Calculated properties

optB88-vdW predicts that Nb2Fe3Al (space group P63/mmc) has an electronic DOS in a window of about ±0.4 eV centered on the Fermi energy of 0.984 states/eV per atom, a near-EF spin polarization of 18.30 % and a largest single-site spin moment (m_max) of 1.615 Bohr magnetons.
r2SCAN+D3(BJ)-ATM predicts that a neutral Ru-on-Ir antisite (next to 6 La and 1 Ru) in La6RuIr2Rh (space group R3) (30-atom cell, from the pure elements) has a ΔEf of 1.2 eV.
r2SCAN gives the (110) surface of TaRhAl2 (space group P4/mmm) (12.4 Å film) an E_vac − EF of 4.5 eV.
PBEsol gives a neutral Sr-site vacancy (site 2 of 2) in RbKSr2I6 (space group R3) (30-atom simulation cell) a total magnetic moment per cell of 2 Bohr magnetons and a largest single-site spin moment (m_max) of 0.464 Bohr magnetons.
TASK predicts that a neutral Y-on-Al antisite in MgY2Al (space group P4/mmm) (32-atom simulation cell) has an electronic DOS in a window of about ±0.4 eV centered on the Fermi energy of 0.658 states/eV per atom.
PBEsol gives In6GaP3Sb4 (space group Cm) a formation enthalpy of -0.1 eV/atom.
PBEsol predicts that Zr3NbGa2C2 (space group P3m1) has an electronic DOS in a window of about ±0.4 eV centered on the Fermi energy of 0.376 states/eV per atom.
r2SCAN+rVV10 predicts that a two-dimensional (2D) nanosheet of AlOCl (space group Pca21) (1 layer thick) has a cleavage energy of 0.2 J/m^2.
HSE06 gives Sc4Ga2CN (space group P-3m1) an electronic DOS in a window of about ±0.4 eV centered on the Fermi energy of 0.296 states/eV per atom.
optPBE-vdW predicts that an Os-for-Fe substitution in ScFeSi (space group P4/nmm) (1 of 8 replaced) (remark: doubtful: it includes the strain energy of another functional's geometry) has an energy of substitution of 0.2 eV.
r2SCAN gives PtPd5 (space group C2/m) a lattice constant a of 4.794 angstrom, a lattice parameter b of 8.299 angstrom, a c of 4.786 angstrom, a ρ of 13.45 g/cm3, an average nearest-neighbor distance ⟨dNN⟩ of 2.755 angstrom and a conventional unit-cell parameter β of 109.5 deg.
PBEsol predicts that a neutral Ni-on-Pd antisite (next to 4 Fe, 6 Ni and 2 Pd) in Fe2Pd3Ni3 (space group Pmmm) (32-atom simulation cell) has an average outward breathing displacement of the defect's nearest neighbours of -0.050 angstrom and a greatest distance moved by any host atom of 0.062 angstrom.
v2-sregTM predicts that the (001) surface of GaAl2PAs2 (space group Immm) (5.7 Å film) has an electronic DOS in a window of about ±0.2 eV centered on the Fermi energy of 0.491 states/eV per atom.
PBEsol predicts that the ilmenite CoTiO3 (0001) surface (t_film = 18.4 Å) has a net magnetic moment μ of 0.6 μ_B/atom.
r2SCAN+D3(BJ) gives a two-dimensional (2D) nanosheet of SiSbTe3 (space group R-3) (4-layer) an average nearest-neighbor distance ⟨dNN⟩ of 2.592 angstrom, a vertical height h between the lowest and highest atoms of 25.32 angstrom and an average layer spacing d_avg of 7.138 angstrom.
HISS+SOC predicts that the (010) surface of In5AsSb4 (space group Cm) (6.8 Å film) has a calculated Eg (direct) of 1.170 eV.